Calculated properties

Calculations on a (051) slab of PdAu2 [Immm] with r2SCAN meta-GGA yield a work function of 5.21 eV.